phonons alone in r²SCAN, at 300 K run on ZrTa5C6 in C2/m finished: mean free path of electrons at 300 K in r2SCAN = 4.2 nm
phonons alone in r²SCAN, at 300 K run on ScZr6N8 in Fm-3m finished: mean free path of electrons at 300 K in r2SCAN = 9.1 nm
phonons alone in r²SCAN, at 300 K run on Ta2GaC MAX phase finished: mean free path of electrons at 300 K in r2SCAN = 7.3 nm
phonons alone in r²SCAN, at 300 K run on ThRu3C in Pm-3m finished: mean free path of electrons at 300 K in r2SCAN = 17.8 nm